amorphous InGaZnO4, O atom (neighbours Ga at 1.89 Å (which has 4 O), In at 2.07 Å (5 O), In at 2.14 Å (4 O); 2.32 Å from the defect) at an O vacancy (charge +1; the missing O was bonded to 3 In and 1 Zn; nearest metals Zn at 1.8 Å, In at 2.0 Å, In at 2.3 Å, In at 2.5 Å and Ga at 3.6 Å)
functional: LAK on r2SCAN geometries
remark: a learned potential made the glass; this form is never the stable one in HSE06
s contribution to the local spin moment in the PAW sphere: 0.008 electrons
spin-up minus spin-down p occupancy of the atom's PAW sphere: 0.072 electrons